Computed values

[r²SCAN] magnesium at the Σ27 (115)[11̄0] symmetric tilt boundary in face-centered cubic copper, solute swapped for a Cu atom 2.6 Å from the plane of the boundary, one per 1.00 nm² of boundary area (remark: this method missed its lab check): ΔE_seg (bulk Cu substitutional reference, negative = exothermic segregation) = -0.04 eV